Simulation summary

When Cs2TeCl4Br2 in I4/mmm is calculated with GGA-PBEsol, the lowest ω_opt(Γ) (< 0 if imaginary) is 28.94 1/cm.